Simulation summary

[r2SCAN+rVV10] Cs2CuMnS4 (Fddd): number of electrons in occupied 5p states per Cs atom = 6.0, occupied Cs 5p band center relative to the valence band maximum = -8.37 eV, number of electrons in occupied 3d states per Cu atom = 9.5, occupied Cu 3d band center relative to the valence band maximum = -2.63 eV, number of electrons in occupied 3d states per Mn atom = 5.4, occupied Mn 3d band center relative to the valence band maximum = -3.26 eV
[DFT (r2SCAN)] Sc3PdAg2 (P4/mmm, #123): number of electrons in occupied 3d states per Sc atom = 1.8, Sc 3d-band center vs. E_F (occupied states) = -1.95 eV, number of electrons in occupied 4d states per Pd atom = 9.3, Pd 4d-band center vs. E_F (occupied states) = -3.67 eV, number of electrons in occupied 4d states per Ag atom = 9.7, Ag 4d-band center vs. E_F (occupied states) = -5.38 eV
[DFT (r2SCAN)] indium(I) tetrafluoroborate (Pnma, #62): number of electrons in occupied 5s states per In atom = 1.9, occupied In 5s band center relative to the valence band maximum = -0.54 eV, number of electrons in occupied 5p states per In atom = 0.3, occupied In 5p band center relative to the valence band maximum = -4.61 eV, number of electrons in occupied 2p states per B atom = 0.8, occupied B 2p band center relative to the valence band maximum = -6.67 eV
[DFT (r2SCAN)] PdPtGa2 (P21, #4): number of electrons in occupied 4d states per Pd atom = 9.3, Pd 4d-band center vs. E_F (occupied states) = -3.50 eV, number of electrons in occupied 5d states per Pt atom = 9.0, Pt 5d-band center vs. E_F (occupied states) = -3.75 eV, number of electrons in occupied 4s states per Ga atom = 1.1, Ga 4s-band center vs. E_F (occupied states) = -7.13 eV
[DFT (r2SCAN)] Ca2La3Ru (Immm, #71): number of electrons in occupied 5d states per La atom = 2.2, La 5d-band center vs. E_F (occupied states) = -1.46 eV, number of electrons in occupied 4f states per La atom = 0.2, La 4f-band center vs. E_F (occupied states) = -1.65 eV, number of electrons in occupied 4d states per Ru atom = 7.4, Ru 4d-band center vs. E_F (occupied states) = -2.29 eV
[DFT (r2SCAN)] TaSbO5 (C2/c): number of electrons in occupied 2p states per O atom = 5.0, occupied O 2p band center relative to the valence band maximum = -2.92 eV
[r2SCAN+rVV10] Ba2ScNpSe6 (P21/c): number of electrons in occupied 5p states per Ba atom = 6.0, occupied Ba 5p band center relative to the valence band maximum = -12.39 eV, number of electrons in occupied 3d states per Sc atom = 1.7, number of electrons in occupied 6d states per Np atom = 2.6, number of electrons in occupied 5f states per Np atom = 4.0, occupied Np 5f band center relative to the valence band maximum = -1.08 eV
[DFT (r2SCAN)] La2Ni3ZnGe4 (P-4m2, #115): number of electrons in occupied 3d states per Zn atom = 9.9, Zn 3d-band center vs. E_F (occupied states) = -7.61 eV, number of electrons in occupied 4s states per Ge atom = 1.4, Ge 4s-band center vs. E_F (occupied states) = -8.82 eV, number of electrons in occupied 4p states per Ge atom = 3.1, Ge 4p-band center vs. E_F (occupied states) = -3.12 eV
[DFT (r2SCAN)] MoCoB (Pnma, #62): number of electrons in occupied 4d states per Mo atom = 5.1, Mo 4d-band center vs. E_F (occupied states) = -3.45 eV, number of electrons in occupied 3d states per Co atom = 7.8, Co 3d-band center vs. E_F (occupied states) = -2.35 eV, number of electrons in occupied 2p states per B atom = 2.6, B 2p-band center vs. E_F (occupied states) = -4.28 eV
[DFT (r2SCAN)] Ta5Mo4Ni (P4/mmm, #123): number of electrons in occupied 5d states per Ta atom = 3.9, Ta 5d-band center vs. E_F (occupied states) = -2.30 eV, number of electrons in occupied 4d states per Mo atom = 5.3, Mo 4d-band center vs. E_F (occupied states) = -2.11 eV, number of electrons in occupied 3d states per Ni atom = 8.7, Ni 3d-band center vs. E_F (occupied states) = -2.59 eV
[DFT (r2SCAN)] Sc2Fe3Ru (R-3m, #166): number of electrons in occupied 3d states per Sc atom = 1.9, Sc 3d-band center vs. E_F (occupied states) = -1.68 eV, number of electrons in occupied 3d states per Fe atom = 6.7, Fe 3d-band center vs. E_F (occupied states) = -2.42 eV, number of electrons in occupied 4d states per Ru atom = 7.5, Ru 4d-band center vs. E_F (occupied states) = -2.37 eV
[DFT (r2SCAN)] La3Pt7Cu2 (R-3m, #166): number of electrons in occupied 3d states per Cu atom = 9.7, Cu 3d-band center vs. E_F (occupied states) = -2.82 eV
[DFT (r2SCAN)] LaYRh4In2 (P-6m2): number of electrons in occupied 4d states per Rh atom = 8.5, Rh 4d-band center vs. E_F (occupied states) = -1.96 eV, number of electrons in occupied 5s states per In atom = 1.2, In 5s-band center vs. E_F (occupied states) = -6.05 eV, number of electrons in occupied 5p states per In atom = 1.9, In 5p-band center vs. E_F (occupied states) = -2.89 eV
[DFT (r2SCAN)] TlAgSO4 (P63, #173): number of electrons in occupied 3p states per S atom = 1.2, occupied S 3p band center relative to the valence band maximum = -6.72 eV, number of electrons in occupied 2p states per O atom = 4.9, occupied O 2p band center relative to the valence band maximum = -3.48 eV
[DFT (r2SCAN)] LaMg7Ag5 (Imm2, #44): number of electrons in occupied 5d states per La atom = 3.0, La 5d-band center vs. E_F (occupied states) = -1.35 eV, number of electrons in occupied 4f states per La atom = 0.1, La 4f-band center vs. E_F (occupied states) = -1.38 eV, number of electrons in occupied 4d states per Ag atom = 9.9, Ag 4d-band center vs. E_F (occupied states) = -5.12 eV
[DFT (r2SCAN)] Ca3Ga3N5 (P-1, #2): number of electrons in occupied 4s states per Ga atom = 0.8, occupied Ga 4s band center relative to the valence band maximum = -7.73 eV, number of electrons in occupied 4p states per Ga atom = 1.1, occupied Ga 4p band center relative to the valence band maximum = -3.30 eV, number of electrons in occupied 2p states per N atom = 4.5, occupied N 2p band center relative to the valence band maximum = -1.94 eV